Simulation summary

According to GGA-PBE, Au5Ag2 in R-3m (+0.75% biaxial strain in the (0001) plane) has a near-Fermi-level density of states (DOS, window half-width ≈ 0.2 eV) of 0.289 states/eV per atom, an E_strain of 1.170 meV per atom and an avg. in-plane stress (+ = tension) of 1.403 GPa.
At the DFT-LDA level, nickel silicide (NiSi2) in Fm-3m, cubic (+0.75% biaxial strain in the (001) plane) shows a near-Fermi-level density of states (DOS, window half-width ≈ 0.2 eV) of 0.300 states/eV per atom, an average band velocity magnitude at E_F of 6.900 10⁵ m/s, an E_strain of 0.624 meV per atom and an avg. in-plane stress (+ = tension) of 0.990 GPa.
According to GGA-PBEsol, intermetallic Fe4Mn in Fmmm, orthorhombic has a near-Fermi-level density of states (DOS, window half-width ≈ 0.2 eV) of 1.038 states/eV per atom, a degree of spin polarisation around E_F of 43.33 % and a maximum local spin moment of 2.173 μ_B.
According to RPBE, bcc Fe in Im-3m, cubic (at 2 GPa) has a near-Fermi-level density of states (DOS, window half-width ≈ 0.2 eV) of 0.978 states/eV per atom, an average band velocity magnitude at E_F of 3.844 10⁵ m/s, a degree of spin polarisation around E_F of 42.54 %, a maximum local spin moment of 2.238 μ_B, a ħω_p (directional average) of 6.553 eV and a (ρλ)_avg over directions of 5.598 10⁻¹⁶ Ω m². Experimentally, Fe (Im-3m) at ambient pressure has an ordered moment of 2.18 μB (for Fe, net of 3d and 4s parts, neutron diffraction) and a plasma energy of 4.1 eV.
At the LAK level, intermetallic Zr2V3W4Mo in Cmm2, orthorhombic (+3% uniaxial strain along [010]) shows a near-Fermi-level density of states (DOS, window half-width ≈ 0.2 eV) of 0.870 states/eV per atom.
According to GGA-PBEsol, TiHfCN in P4/mmm, tetragonal (-0.8% biaxial strain in the (100) plane) has a near-Fermi-level density of states (DOS, window half-width ≈ 0.2 eV) of 0.296 states/eV per atom, an average band velocity magnitude at E_F of 6.662 10⁵ m/s, an E_strain of 2.757 meV per atom and an avg. in-plane stress (+ = tension) of -5.046 GPa.
At the revPBE level, intermetallic ScVMo2 in P2/m, monoclinic (+3% biaxial strain in the (010) plane, other dimensions held) shows a near-Fermi-level density of states (DOS, window half-width ≈ 0.2 eV) of 1.131 states/eV per atom, an average band velocity magnitude at E_F of 3.253 10⁵ m/s, an E_strain of 29.00 meV per atom and an avg. in-plane stress (+ = tension) of 8.476 GPa.
At the GGA-PBE level, Al2NAs in R3m, rhombohedral (on the lattice of Al2NP) shows a near-Fermi-level density of states (DOS, window half-width ≈ 0.2 eV) of 0.163 states/eV per atom and an average band velocity magnitude at E_F of 4.642 10⁵ m/s.
According to DFT-LDA, CdInGe in F-43m has a near-Fermi-level density of states (DOS, window half-width ≈ 0.2 eV) of 0.567 states/eV per atom and an average band velocity magnitude at E_F of 8.693 10⁵ m/s.
According to r²SCAN, niobium tantalum oxide (NbTa2O6) in P-3m1, trigonal (+2.4% biaxial strain in the (0001) plane) has a near-Fermi-level density of states (DOS, window half-width ≈ 0.2 eV) of 0.481 states/eV per atom, an E_strain of 13.22 meV per atom and an avg. in-plane stress (+ = tension) of 8.343 GPa.
At the GGA-PBE level, Pb2NbSnO6 in I4mm shows a near-Fermi-level density of states (DOS, window half-width ≈ 0.2 eV) of 0.474 states/eV per atom.
According to GGA-PBEsol, intermetallic AgPt3Au2 in C2, monoclinic (+1.6% biaxial strain in the (001) plane, other dimensions held) has a near-Fermi-level density of states (DOS, window half-width ≈ 0.2 eV) of 0.753 states/eV per atom, an E_strain of 10.95 meV per atom and an avg. in-plane stress (+ = tension) of 6.631 GPa.
At the GGA-PBEsol level, palladium nickel silicide (PdNiSi) in P-62m, hexagonal (+4.5% uniaxial strain along [0001], other dimensions held) shows a near-Fermi-level density of states (DOS, window half-width ≈ 0.2 eV) of 0.273 states/eV per atom and a stress along the uniaxial loading direction (positive for tension) of 9.621 GPa.
At the GGA-PBE level, intermetallic Lu2FeAl3 in R-3m, rhombohedral shows a near-Fermi-level density of states (DOS, window half-width ≈ 0.2 eV) of 0.785 states/eV per atom, a degree of spin polarisation around E_F of -23.51 % and a maximum local spin moment of 2.042 μ_B.
According to GGA-PBE, MnIrB2P2 in P1, triclinic (remark: doubtful) has a near-Fermi-level density of states (DOS, window half-width ≈ 0.2 eV) of 0.191 states/eV per atom.
According to MS2, intermetallic FeCo2Ni in P4/mmm, tetragonal has a near-Fermi-level density of states (DOS, window half-width ≈ 0.2 eV) of 0.723 states/eV per atom, an average band velocity magnitude at E_F of 3.791 10⁵ m/s, a degree of spin polarisation around E_F of -58.76 % and a maximum local spin moment of 2.725 μ_B.
At the GGA-PBE level, cobalt tin hydride (CoSnH3) in Cmcm, orthorhombic shows a near-Fermi-level density of states (DOS, window half-width ≈ 0.2 eV) of 0.400 states/eV per atom.
At the rev-vdW-DF2 level, alpha-AuO2F6 (remark: doubtful: the average over energy may be far from the value at the Fermi level itself, and can even change the other way) shows a near-Fermi-level density of states (DOS, window half-width ≈ 0.2 eV) of 0.997 states/eV per atom.
According to DFT-LDA, Ru2AsS in Pmm2, orthorhombic has a near-Fermi-level density of states (DOS, window half-width ≈ 0.2 eV) of 0.510 states/eV per atom and an average band velocity magnitude at E_F of 3.582 10⁵ m/s.
According to revPBE, La6ZnSnC2 in P4/mmm has a near-Fermi-level density of states (DOS, window half-width ≈ 0.2 eV) of 0.898 states/eV per atom.
At the optB88-vdW level, lead hafnium niobium oxide (Pb2HfNbO6) in P4/mmm, tetragonal shows a near-Fermi-level density of states (DOS, window half-width ≈ 0.2 eV) of 0.378 states/eV per atom.
At the optB86b-vdW level, GaGe2InTe5 in P3m1, trigonal shows a near-Fermi-level density of states (DOS, window half-width ≈ 0.2 eV) of 0.340 states/eV per atom.
According to DFT-LDA, MoGeSi in I4mm, tetragonal (+1% biaxial strain in the (001) plane) (remark: doubtful) has a near-Fermi-level density of states (DOS, window half-width ≈ 0.2 eV) of 0.124 states/eV per atom.
At the WC level, WC-type MoN (+3% biaxial strain in the (0001) plane, other dimensions held) shows a near-Fermi-level density of states (DOS, window half-width ≈ 0.2 eV) of 0.579 states/eV per atom and an average band velocity magnitude at E_F of 5.875 10⁵ m/s.